Computed values

Q: What does harmonic transition-state theory on RPBE//rev-vdW-DF2 give for the splitting of the adsorbed acetylacetonate complex RuO(acac) into surface-bound Ru(acac) and O species on Ru(10-15) (acac: acetylacetonate)?
A: The decadic logarithm of the forward rate coefficient in s⁻¹ at 200 °C is 6.8, the decadic logarithm of the forward rate coefficient in s⁻¹ at 300 °C is 7.9, the decadic logarithm of the forward rate coefficient in s⁻¹ at 400 °C is 8.7 and the log₁₀(k_−1/s⁻¹), reverse step, per site with θ = 1 for each reacting adsorbate, T = 300 °C is 5.1.

Q: What does harmonic transition-state theory on optB88-vdW//rev-vdW-DF2 give for MoO(CH2CHCH2)* dissociation to Mo(CH2CHCH2)* + O* at the (110) surface of molybdenum (remark: the same calculation in rev-vdW-DF2 missed its lab check on barriers)?
A: The decadic logarithm of the forward rate coefficient in s⁻¹ at 200 °C is 4.6, the decadic logarithm of the forward rate coefficient in s⁻¹ at 300 °C is 6.1, the decadic logarithm of the forward rate coefficient in s⁻¹ at 400 °C is 7.2 and the log₁₀(k_−1/s⁻¹), reverse step, per site with θ = 1 for each reacting adsorbate, T = 300 °C is 6.8.